When bis(ethylcyclopentadienyl)ruthenium adsorbed on a full inhibitor layer of butyltrihydroxysilane (bound by Si(nBu)(OH)3 → SiC4H11O3* + H*; 2.8 per nm²) on methylated amorphous SiO$_{2}$ with 2.8 Si-CH$_{3}$/nm² and 1.4 OH/nm² (model of SiOCH) (A = 1.45 nm² per cell) is calculated with rev-vdW-DF2//r2SCAN+rVV10 (remark: not checked against measurements; one patch of a glass that a learned potential made; the slab may have a lower form), the energy of molecular adsorption, with negative values meaning bound is -0.77 eV.